Crystal	Space group	System	Method	Remark	Result
YbAl2Ge2	P-3m1	-	HSE12s	-	density of states within about 0.4 eV of the Fermi level 0.101 states/eV per atom
FeSi	Pm-3m	Sn(Si) defect, 1 in every 16 substituted	hybrid DFT (HSE06)	-	density of states within about 0.4 eV of the Fermi level 0.082 states/eV per atom
GaRhFeZr	F-43m	Zr(Ga)⁰ defect, 32-atom simulation cell	DFT (PBEsol)	-	density of states within about 0.4 eV of the Fermi level 0.449 states/eV per atom
Ir2CaGe2	I4/mmm	-	DFT-LDA	-	density of states within about 0.4 eV of the Fermi level 0.304 states/eV per atom
AlLaCa2N	P4/mmm	-	r2SCAN+SOC	-	density of states within about 0.4 eV of the Fermi level 0.742 states/eV per atom
Y2Pd3RhGe4	C222	In substituting for Pd (4-fold site), 1 in 9	r2SCAN-L	-	density of states within about 0.4 eV of the Fermi level 0.506 states/eV per atom
Y2LaMg9	R-3m	-	r2SCAN+SOC	-	density of states within about 0.4 eV of the Fermi level 0.807 states/eV per atom
L21 Co2MnSi	-	Rh(Mn) defect, 1 in every 8 substituted	HISS	-	density of states within about 0.4 eV of the Fermi level 0.271 states/eV per atom; spin polarisation near the Fermi level -0.61 %; net spin moment of the cell 42.01 μB; largest spin moment on one atom 3.666 μB
Mo2RhCo	P4/mmm	Nb substituting for Mo, 1 in 16	BLYP	-	density of states within about 0.4 eV of the Fermi level 0.780 states/eV per atom
CrCoPt2	P4/mmm	-	PBEsol+SOC	doubtful	density of states within about 0.4 eV of the Fermi level 1.090 states/eV per atom; largest spin moment on one atom 2.538 μB; largest orbital moment on one atom, in size 0.082 μB
Sc7Ga3N2	Cmmm	-	DFT (PBEsol)	-	density of states within about 0.4 eV of the Fermi level 0.510 states/eV per atom
Ir2MnHf	Pmmm	-	r2SCAN+rVV10	-	density of states within about 0.4 eV of the Fermi level 0.323 states/eV per atom; largest spin moment on one atom 3.929 μB
BaIr	P63/mmc	-	hybrid DFT (HSE06)	-	density of states within about 0.4 eV of the Fermi level 0.980 states/eV per atom
Ce4Fe3B6	R-3m	-	DFT (r2SCAN)	doubtful	density of states within about 0.4 eV of the Fermi level 0.946 states/eV per atom; spin polarisation near the Fermi level -19.91 %; largest spin moment on one atom 3.014 μB
CoFe7B4	Amm2	Mn(Fe) defect (site 2 of 5), 1 in every 21 substituted	BEEF-vdW	-	density of states within about 0.4 eV of the Fermi level 0.783 states/eV per atom; spin polarisation near the Fermi level -24.64 %; net spin moment of the cell 44.36 μB; largest spin moment on one atom 2.214 μB
Sn3InAu6	Cmc2_1	C(i)⁰ defect, 40-atom simulation cell	DFT (PBEsol)	-	density of states within about 0.4 eV of the Fermi level 0.363 states/eV per atom